First-principles data

| Crystal | Symmetry | Method | Remark | ΔH_f [eV per atom] |
|---|---|---|---|---|
| NaLiSn2Cl6 | R3 | HSE06 hybrid DFT | doubtful: it includes the strain energy of another functional's geometry | -1.4 |
| Mn8Sn | I4/mmm | PET-OMat-S (machine-learned potential) | - | 0.1 |
| Nb2Rh2InSb | I-42d | MS2 | doubtful: it includes the strain energy of another functional's geometry | -0.5 |
| La4BiTe3 | Cmmm | r2SCAN+SOC | doubtful: it includes the strain energy of another functional's geometry | -1.7 |
| LuHI2 | P6_3/mmc | r2SCAN+D3(BJ) | - | -1.5 |
| Hf2NbGe2 | P4/mbm | PET-OMat-S (machine-learned potential) | - | -0.7 |
| Ti2TaS2Se4 | P3m1 | r2SCAN+D3(BJ) | - | -1.2 |
| CaZn3O4 | Cm | SevenNet-0+D3(BJ) (machine-learned potential) | - | -1.8 |